According to r2SCAN, HfTiSi<sub>2</sub>O<sub>8</sub> in Pmmm, orthorhombic (biaxially strained by -3% in the (010) plane) has a hole effective mass m<sub>h</sub>* harmonically averaged over directions of 2.050 m₀ and a half-trace of the in-plane stress tensor (compression negative) of -23.50 GPa.
According to PBE+D3, In6Se5S in Cm has a hole effective mass m<sub>h</sub>* harmonically averaged over directions of 0.127 m₀.
At the r2SCAN level, Na<sub>2</sub>AgBi<sub>3</sub>S<sub>6</sub> in C2/m, monoclinic (biaxially strained by -1% in the (001) plane) shows a hole effective mass m<sub>h</sub>* harmonically averaged over directions of 0.513 m₀.
According to SCAN, In2Al3P3As2 in R3m (+1.6% biaxial strain in the (0001) plane) has a hole effective mass m<sub>h</sub>* harmonically averaged over directions of 0.262 m₀.
At the PW91 level, LiBaBi in P-6m2, hexagonal shows a hole effective mass m<sub>h</sub>* harmonically averaged over directions of 0.096 m₀.
According to PW91, TiSn<sub>3</sub>O<sub>8</sub> in I-42m, tetragonal has a hole effective mass m<sub>h</sub>* harmonically averaged over directions of 2.109 m₀.
At the PBE level, Ca4PBiO in I4mm shows a hole effective mass m<sub>h</sub>* harmonically averaged over directions of 0.292 m₀, a Hill-averaged shear modulus G<sub>H</sub> of 34.13 GPa, an isotropic Young's modulus in the Voigt–Reuss–Hill (VRH) scheme of 82.89 GPa, an elastic stiffness coefficient c<sub>11</sub> of 99.91 GPa and an elastic stiffness coefficient c<sub>12</sub> of 29.14 GPa.
According to PBEsol, Cs2Ge2Cl3Br3 in Cm (at 1 GPa) has a hole effective mass m<sub>h</sub>* harmonically averaged over directions of 0.048 m₀.